Computed values

Ta(110)/orthorhombic perovskite-type NaTaO$_3$(120) interface
functional: r2SCAN+rVV10
remark: this method failed a lab check: a work of adhesion's change between two substrates
work of separation: 1.97 J/m²
adhesion work (no more than twice the surface energy of the metal): 1.97 J/m²
θ$_c$: 108 degrees

Immm CsO(010) on P63/mmc BaAgP(11-20)
functional: r2SCAN+rVV10
work of separation: 0.86 J/m²
shortest interatomic distance across the interface: 2.46 angstrom
potential step due to the interface dipole: -1.57 eV